Simulation summary

DFT-HSE06 predicts that gallium-site cadmium next to gallium-site germanium in GaN (charge +1, spin 1/2, about C1 symmetry, nucleus: Ga with 4 N at 1.93 to 1.95 Å, 1.95 Å from the atom with the most spin, the lower in isotropic coupling's size of 2 such) (remark: the isotropic part lacks core polarization) has a ⁶⁹Ga isotropic hyperfine coupling of -85.8 MHz and a ⁶⁹Ga anisotropic hyperfine parameter b (A∥ = a + 2b) of 1.32 MHz.